First-principles data

HSE06 gives In2GaAlP3Sb in Cm a mean separation ⟨d⟩ between indium and its 4 closest neighbors of 2.606 Å and a mean separation ⟨d⟩ between gallium and its 4 closest neighbors of 2.470 Å.

GGA-PBEsol predicts that Cu3InFe2S6 in C2 (remark: not the ground state) has a mean separation ⟨d⟩ between indium and its 4 closest neighbors of 2.483 Å and a mean separation ⟨d⟩ between iron and its 4 closest neighbors of 2.226 Å.